DFT results

1. TiFeMgO4 (P41): r2SCAN+U conduction-band effective mass parallel to the ab plane 3.5 m_e, me* along c 12 m_e
2. ZnCa2Sb2 (P21/c): r2SCAN+rVV10 electron effective mass along a 0.24 m_e, electron mass parallel to the b-axis 1.1 m_e, electron effective mass perpendicular to the ab plane 2.6 m_e
3. Rh3Li2NaO6 (C2/m): DFT (r2SCAN) electron mass parallel to the b-axis 0.92 m_e, effective electron mass at 16° to the ab-plane normal 1.4 m_e, me* (16° from [100]) 3.2 m_e
4. C4H3CuI2N2 (P212121): r2SCAN+rVV10 electron mass parallel to the b-axis 2.5 m_e, electron effective mass along a 4.5 m_e
5. MgBr2·2H2O (C2/m): r2SCAN+rVV10 electron mass 19° off the [101] direction 0.33 m_e, electron mass parallel to the b-axis 0.35 m_e, electron mass 18° off the [10−1] direction 0.38 m_e
6. TiCsSe2S (P-1): r2SCAN+rVV10 me* (2° from [100]) 0.74 m_e, effective mass mn* for electrons 20° away from the c axis 5.6 m_e, effective electron mass at 4° to the b* axis 30 m_e
7. BiPb2NaSe4 (P2/m): r2SCAN+rVV10 electron mass parallel to the b-axis 0.099 m_e, electron effective mass along [101] 0.10 m_e, electron effective mass along [10−1] 0.44 m_e
8. TiMn3Ca2Sr2O12 (Pm): r2SCAN+U electron mass parallel to the b-axis 0.35 m_e, me* along c 0.41 m_e, electron effective mass along a 9.9 m_e